At the r2SCAN+rVV10 level, C2H4LiO5P(021) (P21/c, #14) (H-terminated, with a half-occupied layer of H, LiO and 2 O beneath) shows a calculated electronic band gap of the surface of 5.03 eV.
At the DFT (r2SCAN) level, Mg3O8V2(130) (Cmce, #64) (terminated by O (out of MgO2), with MgO (out of MgVO), a half-occupied layer of O, V (out of MgVO), O, MgO (out of MgO2) and O beneath) shows a calculated electronic band gap of the surface of 2.71 eV.
At the r2SCAN+rVV10 level, Ba2Bi2Mg(010) (Cmc21, #36) (Ba-terminated, with Bi beneath) shows a calculated electronic band gap of the surface of 0.85 eV.
At the DFT (r2SCAN) level, C3Ca3Cl2(100) (Cmcm, #63) (C3Ca3Cl2-terminated, with C3Ca3Cl2 beneath) shows a calculated electronic band gap of the surface of 0.83 eV.
According to DFT (r2SCAN), AlNa3S3(10-2) (P21/c, #14) (Na-terminated, with Na and 2 S beneath) has a calculated electronic band gap of the surface of 3.43 eV.
At the DFT (r2SCAN) level, ordered In0.5Al0.5N(010) (Pna21, #33) (N-terminated, with InAl beneath) shows a calculated electronic band gap of the surface of 1.83 eV.
At the r2SCAN+U level, CrO6TbTe(10-10) (P-31c, #163) (terminated by Cr (out of CrTe), with a half-occupied layer of O, a half-occupied layer of O, Te (out of CrTe) and Tb2O4 beneath) (remark: 4f levels left out) shows a calculated electronic band gap of the surface of 2.08 eV.
At the r2SCAN+rVV10 level, F2NP(010) (Cmc21, #36) (terminated by 2 F, with P beneath) shows a calculated electronic band gap of the surface of 6.54 eV.